Simulation summary

uncovered (111) face of In2O3 in its bixbyite form, reacted TaCl5 (split into Cl4Ta (on In and O) and Cl (on In)), adsorption density 0.56 nm⁻²
functional: r2SCAN on r2SCAN+rVV10 geometries
remark: other products may be lower
E_vac(with adsorbate) − E_vac(without adsorbate): 0.79 eV